monoclinic HfO2 (space group P21/c), Mg on Hf's site next to Ti on Hf's site, net spin 0 μB at charge 0 and 1 μB at charge -1, in a metastable form at charge -1 | HISS (remark: one charge is never the lowest (negative U); the host also self-traps holes; such values missed their lab check) | vertical emission energy if radiative (hole capture at charge -1) 2.68 eV | vertical photoionization energy (hole release from charge 0) 5.18 eV
zincblende SiGe (space group F-43m, No. 216), V_{Si}-Sb_{Si} associate, alloy with ordered site occupancy, spin-only moment 2 μ_B at charge state -1, 1 μ_B at charge state -2 | r2SCAN (remark: the same atoms are lower as another defect; the spin is unsure; a lower electronic state was found; it has rearranged away from the named sites; such energies were too low in their lab check) | vertical emission energy if radiative (electron capture at charge -1) 0.07 eV | vertical photoionization energy (hole release from charge -1) 0.71 eV
4H-silicon carbide (space group P6₃mc, No. 186), Mg_{Si}-B_{C} associate, at the h site of Si and the k site of C, spin moment 1 μB in charge state 0 and 0 μB in charge state -1 | r2SCAN (remark: one charge is never the lowest (negative U); such energies were too low in their lab check) | vertical emission energy if radiative (electron capture at charge 0) 1.95 eV | vertical photoionization energy (electron release from charge -1) 2.38 eV | vertical emission energy if radiative (hole capture at charge -1) 0.23 eV | vertical photoionization energy (hole release from charge 0) 0.66 eV
baddeleyite (zirconia), Cᵢ defect, μ_tot(q = +4) = 0 μB, μ_tot(q = +3) = 1 μB, q = +4 in a metastable atomic configuration | HISS (remark: one charge is never the lowest (negative U); the host also self-traps holes; such values missed their lab check) | vertical emission energy if radiative (hole capture at charge +3) 0.90 eV | vertical photoionization energy (hole release from charge +4) 5.33 eV
HfZrO4 (space group Pc), vacancy of O next to a vacancy of O, on the O site with 2 Hf + 2 Zr neighbours at a mean 2.19 Å and the O site with 2 Hf + 2 Zr neighbours at a mean 2.19 Å, net spin 0 μB at charge 0 and 1 μB at charge -1, in a metastable form at charge 0 | HISS (remark: one charge is never the lowest (negative U); the host also self-traps holes; such values missed their lab check) | vertical emission energy if radiative (hole capture at charge -1) 4.89 eV | vertical photoionization energy (hole release from charge 0) 6.39 eV
tetragonal strontium titanate, Co_{Ti} defect, μ_tot(q = 0) = 3 μB, μ_tot(q = -1) = 4 μB, q = 0 in a metastable atomic configuration | r2SCAN (remark: a lower electronic state was found; the spin is unsure; depends on the cell's size; may include a distortion of the host itself; such energies were too low in their lab check) | vertical emission energy if radiative (electron capture at charge 0) 0.46 eV | vertical photoionization energy (hole release from charge 0) 1.84 eV
sapphire (alumina), Sc_{Al} defect, spin magnetic moments of 1 and 0 μB in charge states +1 and 0, respectively | HSE06 (remark: such energies were too low in their lab check) | vertical emission energy if radiative (electron capture at charge +1) 6.24 eV | vertical photoionization energy (hole release from charge +1) 1.87 eV
gallium nitride, Cd_{Ga}-Cd_{Ga} associate, spin magnetic moments of 3 and 2 μB in charge states +1 and 0, respectively | HISS (remark: the spin is unsure; such values missed their lab check) | vertical emission energy if radiative (electron capture at charge +1) 3.19 eV | vertical photoionization energy (hole release from charge +1) 0.87 eV